compound	case	method	result
aqueous [Ga(C2H3N3)(OH)(H2O)4]²⁺	octahedral, singlet, ligand bound by 1 ring N, protonated at ring N; ligand, in any protonation state: 1,2,3-triazole	ωB97M-V/SMD//B3LYP-D4 with no outer waters	HOMO eigenvalue -10.598 eV; LUMO eigenvalue (state may have diffuse character) 0.286 eV; implicit-solvent free energy of solvation -879.5 kJ mol⁻¹; electric dipole moment μ (centre-of-mass origin) 7.99 D
aqueous species CrF$_{4}$²⁻	square planar, quintet	ωB97M-V/SMD//B3LYP-D4 with no outer waters	HOMO eigenvalue -7.690 eV; LUMO eigenvalue (state may have diffuse character) 0.659 eV; implicit-solvent free energy of solvation -903.2 kJ mol⁻¹; electric dipole moment μ (centre-of-mass origin) 0.01 D
aqueous [Ru(C4H4NO2)(H2O)5]²⁺	octahedral, doublet, ligand bound by 1 amide N; ligand, in any protonation state: succinimidate	ωB97M-V/SMD//B3LYP-D4 with no outer waters	HOMO eigenvalue -9.856 eV; LUMO eigenvalue (state may have diffuse character) -1.448 eV; implicit-solvent free energy of solvation -926.0 kJ mol⁻¹; electric dipole moment μ (centre-of-mass origin) 12.40 D
aqueous species Ta(O$_{2}$)(OH)$_{5}$²⁻	distorted pentagonal bipyramidal, singlet, ligand bound by 2 O; ligand, in any protonation state: peroxide	ωB97M-V/SMD//B3LYP-D4 with no outer waters	HOMO eigenvalue -8.753 eV; LUMO eigenvalue (state may have diffuse character) 0.984 eV; implicit-solvent free energy of solvation -923.2 kJ mol⁻¹; electric dipole moment μ (centre-of-mass origin) 6.47 D
[SbCl(OH)$_{2}$] in aqueous solution	trigonal pyramidal, singlet	ωB97M-V/SMD//B3LYP-D4 with no outer waters	HOMO eigenvalue -10.356 eV; LUMO eigenvalue (state may have diffuse character) 0.586 eV; implicit-solvent free energy of solvation -78.2 kJ mol⁻¹; dipole moment 3.06 D
aqueous species AgCl$_{3}$²⁻	trigonal planar, singlet	ωB97M-V/SMD//B3LYP-D4 with no outer waters	HOMO eigenvalue -8.457 eV; LUMO eigenvalue (state may have diffuse character) 0.759 eV; implicit-solvent free energy of solvation -715.9 kJ mol⁻¹; electric dipole moment μ (centre-of-mass origin) 0.04 D
[Fe(CH$_{2}$N$_{4}$)(OH)(H$_{2}$O)$_{4}$]2+ cation in aqueous media	octahedral, sextet, ligand bound by 1 ring N, protonated at ring N; ligand, in any protonation state: tetrazolate	ωB97M-V/SMD//B3LYP-D4 with no outer waters	HOMO eigenvalue -11.263 eV; LUMO eigenvalue (state may have diffuse character) -1.604 eV; implicit-solvent free energy of solvation -884.5 kJ mol⁻¹; electric dipole moment μ (centre-of-mass origin) 8.58 D
[Mg(NH$_{2}$OH)(OH)(H$_{2}$O)$_{4}$]⁺ cation in water	octahedral, singlet, ligand bound by 1 amine N, protonated at O on N; ligand, in any protonation state: hydroxylamine	ωB97M-V/SMD//B3LYP-D4 with no outer waters	HOMO eigenvalue -9.957 eV; LUMO eigenvalue (state may have diffuse character) 0.489 eV; implicit-solvent free energy of solvation -345.8 kJ mol⁻¹; electric dipole moment μ (centre-of-mass origin) 11.31 D
[Cu(C$_{4}$H$_{13}$N$_{3}$)(H$_{2}$O)]⁺ cation in water	roughly tetrahedral, singlet, ligand bound by 3 amine N; ligand, in any protonation state: diethylenetriamine	ωB97M-V/SMD//B3LYP-D4 with no outer waters	HOMO eigenvalue -7.619 eV; LUMO eigenvalue (state may have diffuse character) 0.722 eV; implicit-solvent free energy of solvation -219.6 kJ mol⁻¹; electric dipole moment μ (centre-of-mass origin) 2.18 D
aqueous [Cu(C2H6O2)(H2O)5]²⁺	octahedral, doublet, ligand bound by 1 alcohol OH, protonated at alcohol O and coordinated alcohol O; ligand, in any protonation state: ethylene glycol	ωB97M-V/SMD//B3LYP-D4 with no outer waters	HOMO eigenvalue -10.742 eV; LUMO eigenvalue (state may have diffuse character) -1.034 eV; implicit-solvent free energy of solvation -847.0 kJ mol⁻¹; electric dipole moment μ (centre-of-mass origin) 2.62 D
[Ru(CH$_{3}$O$_{3}$S)(H$_{2}$O)$_{5}$]2+ cation in aqueous media	octahedral, doublet, ligand bound by 1 sulfuryl O; ligand, in any protonation state: methanesulfonate	ωB97M-V/SMD//B3LYP-D4 with no outer waters	HOMO eigenvalue -10.375 eV; LUMO eigenvalue (state may have diffuse character) -1.628 eV; implicit-solvent free energy of solvation -1067.7 kJ mol⁻¹; electric dipole moment μ (centre-of-mass origin) 24.95 D
[RuF3(OH)2(H2O)]²⁻(aq)	spin-1/2 octahedral complex	ωB97M-V/SMD//B3LYP-D4 with no outer waters	HOMO eigenvalue -7.674 eV; LUMO eigenvalue (state may have diffuse character) 0.950 eV; implicit-solvent free energy of solvation -976.3 kJ mol⁻¹; electric dipole moment μ (centre-of-mass origin) 7.32 D
C$_{7}$H$_{5}$O$_{3}$⁻ in aqueous solution	singlet, protonated at phenolic O; ligand, in any protonation state: salicylate	ωB97M-V/SMD//B3LYP-D4 with no outer waters	HOMO eigenvalue -8.452 eV; LUMO eigenvalue (state may have diffuse character) 1.069 eV; implicit-solvent free energy of solvation -244.0 kJ mol⁻¹; electric dipole moment μ (centre-of-mass origin) 10.91 D
[Cu(CN)(H$_{2}$O)$_{4}$]⁺ cation in water	square pyramidal, doublet, ligand bound by 1 C; ligand, in any protonation state: cyanide	ωB97M-V/SMD//B3LYP-D4 with no outer waters	HOMO eigenvalue -10.994 eV; LUMO eigenvalue (state may have diffuse character) -1.153 eV; implicit-solvent free energy of solvation -377.4 kJ mol⁻¹; electric dipole moment μ (centre-of-mass origin) 12.97 D
aqueous [MoCl$_{3}$(OH)$_{2}$(H$_{2}$O)]⁻ ion	octahedral, triplet	ωB97M-V/SMD//B3LYP-D4 with no outer waters	HOMO eigenvalue -8.509 eV; LUMO eigenvalue (state may have diffuse character) -0.253 eV; implicit-solvent free energy of solvation -251.8 kJ mol⁻¹; electric dipole moment μ (centre-of-mass origin) 5.64 D
aqueous [IrCl2(H2O)4]²⁺	octahedral, doublet	ωB97M-V/SMD//B3LYP-D4 with no outer waters	HOMO eigenvalue -10.976 eV; LUMO eigenvalue (state may have diffuse character) -3.871 eV; implicit-solvent free energy of solvation -1016.8 kJ mol⁻¹; electric dipole moment μ (centre-of-mass origin) 14.11 D
aqueous [Sb(H2PO4)(OH)2(H2O)2]	roughly square pyramidal, singlet, ligand bound by 1 phosphoryl O, protonated at phosphoryl O ×2; ligand, in any protonation state: phosphate	ωB97M-V/SMD//B3LYP-D4 with no outer waters	HOMO eigenvalue -10.172 eV; LUMO eigenvalue (state may have diffuse character) 0.688 eV; implicit-solvent free energy of solvation -233.8 kJ mol⁻¹; dipole moment 23.83 D
[Ru(C$_{2}$H$_{3}$O$_{2}$)$_{2}$(H$_{2}$O)$_{4}$]⁺ cation in water	octahedral, doublet, ligand bound by 2 carboxyl O; ligand, in any protonation state: acetate	ωB97M-V/SMD//B3LYP-D4 with no outer waters	HOMO eigenvalue -9.615 eV; LUMO eigenvalue (state may have diffuse character) -1.156 eV; implicit-solvent free energy of solvation -343.4 kJ mol⁻¹; electric dipole moment μ (centre-of-mass origin) 14.59 D
aqueous [Si(C$_{2}$H$_{4}$NO$_{2}$)$_{2}$(OH)$_{3}$]⁻ ion	trigonal bipyramidal, singlet, ligand bound by 2 amine N; ligand, in any protonation state: glycinate	ωB97M-V/SMD//B3LYP-D4 with no outer waters	HOMO eigenvalue -9.897 eV; LUMO eigenvalue (state may have diffuse character) 0.776 eV; implicit-solvent free energy of solvation -349.3 kJ mol⁻¹; electric dipole moment μ (centre-of-mass origin) 12.48 D
aqueous [Sb(H$_{2}$SiO$_{4}$)(OH)$_{2}$(H$_{2}$O)]⁻ ion	seesaw, singlet, ligand bound by 1 O, protonated at O ×2; ligand, in any protonation state: silicate	ωB97M-V/SMD//B3LYP-D4 with no outer waters	HOMO eigenvalue -9.441 eV; LUMO eigenvalue (state may have diffuse character) 0.805 eV; implicit-solvent free energy of solvation -337.9 kJ mol⁻¹; electric dipole moment μ (centre-of-mass origin) 10.50 D
[Ni(C$_{7}$H$_{5}$O$_{2}$)(H$_{2}$O)$_{5}$]⁺ cation in water	octahedral, triplet, ligand bound by 1 carboxyl O; ligand, in any protonation state: benzoate	ωB97M-V/SMD//B3LYP-D4 with no outer waters	HOMO eigenvalue -9.500 eV; LUMO eigenvalue (state may have diffuse character) 0.472 eV; implicit-solvent free energy of solvation -347.4 kJ mol⁻¹; electric dipole moment μ (centre-of-mass origin) 18.36 D
aqueous species TiO$_{2}$Cl(OH)²⁻	tetrahedral, singlet	ωB97M-V/SMD//B3LYP-D4 with no outer waters	HOMO eigenvalue -9.073 eV; LUMO eigenvalue (state may have diffuse character) 0.829 eV; implicit-solvent free energy of solvation -917.9 kJ mol⁻¹; electric dipole moment μ (centre-of-mass origin) 6.60 D
[Cr(NH$_{3}$)$_{6}$]³⁺ dissolved in water	octahedral, quartet	ωB97M-V/SMD//B3LYP-D4 with no outer waters	HOMO eigenvalue -11.913 eV; LUMO eigenvalue (state may have diffuse character) 0.413 eV; implicit-solvent free energy of solvation -1803.4 kJ mol⁻¹; electric dipole moment μ (centre-of-mass origin) 0.02 D
aqueous species MoO$_{3}$(C$_{3}$H$_{4}$O$_{3}$)²⁻	distorted trigonal bipyramidal, singlet, ligand bound by 1 alcohol O and 1 carboxyl O; ligand, in any protonation state: L-lactate	ωB97M-V/SMD//B3LYP-D4 with no outer waters	HOMO eigenvalue -9.454 eV; LUMO eigenvalue (state may have diffuse character) 1.000 eV; implicit-solvent free energy of solvation -831.3 kJ mol⁻¹; electric dipole moment μ (centre-of-mass origin) 6.80 D
aqueous [AuBr$_{4}$]⁻ ion	square planar, singlet	ωB97M-V/SMD//B3LYP-D4 with no outer waters	HOMO eigenvalue -9.246 eV; LUMO eigenvalue (state may have diffuse character) -2.290 eV; implicit-solvent free energy of solvation -178.1 kJ mol⁻¹; electric dipole moment μ (centre-of-mass origin) 0.00 D
aqueous [Ga(C$_{2}$H$_{5}$O$_{7}$P$_{2}$)(OH)(H$_{2}$O)$_{2}$]⁻ ion	trigonal bipyramidal, singlet, ligand bound by 2 phosphoryl O, protonated at alcohol O and phosphoryl O; ligand, in any protonation state: 1-hydroxyethane-1,1-diphosphonate	ωB97M-V/SMD//B3LYP-D4 with no outer waters	HOMO eigenvalue -9.665 eV; LUMO eigenvalue (state may have diffuse character) 0.592 eV; implicit-solvent free energy of solvation -338.7 kJ mol⁻¹; electric dipole moment μ (centre-of-mass origin) 7.63 D
[Mg(NO$_{3}$)(H$_{2}$O)$_{5}$]⁺ cation in water	octahedral, singlet, ligand bound by 1 O; ligand, in any protonation state: nitrate	ωB97M-V/SMD//B3LYP-D4 with no outer waters	HOMO eigenvalue -10.523 eV; LUMO eigenvalue (state may have diffuse character) 0.439 eV; implicit-solvent free energy of solvation -408.6 kJ mol⁻¹; electric dipole moment μ (centre-of-mass origin) 21.63 D
aqueous [SbCl4(H2O)]⁻	distorted square pyramidal, singlet	ωB97M-V/SMD//B3LYP-D4 with no outer waters	HOMO eigenvalue -8.723 eV; LUMO eigenvalue (state may have diffuse character) 0.324 eV; implicit-solvent free energy of solvation -233.5 kJ mol⁻¹; electric dipole moment μ (centre-of-mass origin) 7.81 D
aqueous [Ru(NH3)3(H2O)3]³⁺	octahedral, doublet	ωB97M-V/SMD//B3LYP-D4 with no outer waters	HOMO eigenvalue -10.303 eV; LUMO eigenvalue (state may have diffuse character) -1.591 eV; implicit-solvent free energy of solvation -1880.4 kJ mol⁻¹; electric dipole moment μ (centre-of-mass origin) 3.96 D
aqueous [Co(C2H4NO2)(H2O)4]²⁺	octahedral, singlet, ligand bound by 1 amine N and 1 carboxyl O; ligand, in any protonation state: glycinate	ωB97M-V/SMD//B3LYP-D4 with no outer waters	HOMO eigenvalue -10.754 eV; LUMO eigenvalue (state may have diffuse character) -0.833 eV; implicit-solvent free energy of solvation -1035.8 kJ mol⁻¹; electric dipole moment μ (centre-of-mass origin) 16.89 D
[WO(C$_{3}$H$_{4}$O$_{3}$)(OH)$_{2}$(H$_{2}$O)] in aqueous solution	distorted octahedral, singlet, ligand bound by 1 alcohol O and 1 carboxyl O; ligand, in any protonation state: L-lactate	ωB97M-V/SMD//B3LYP-D4 with no outer waters	HOMO eigenvalue -10.301 eV; LUMO eigenvalue (state may have diffuse character) -0.034 eV; implicit-solvent free energy of solvation -151.7 kJ mol⁻¹; dipole moment 12.69 D
aqueous [Cu(C$_{3}$H$_{3}$N$_{2}$)$_{2}$]⁻ ion	linear, singlet, ligand bound by 2 ring N; ligand, in any protonation state: pyrazole	ωB97M-V/SMD//B3LYP-D4 with no outer waters	HOMO eigenvalue -8.600 eV; LUMO eigenvalue (state may have diffuse character) 1.124 eV; implicit-solvent free energy of solvation -205.1 kJ mol⁻¹; electric dipole moment μ (centre-of-mass origin) 3.97 D